Calculated properties

At the r2SCAN meta-GGA level, ordered Sn0.5Si0.5O2(100) surface (No. 82) (10.5 Å slab) shows an electron affinity of 5.0 eV.
According to DFT (PBEsol), Heusler Ru2FeSn has a magnetic moment per atom of 1.0 μB per atom. In the lab, Ru2FeSn (Fm-3m) shows a saturation moment per atom of 0.825 μB (Heusler, 77 K, in a field of 7 kOe).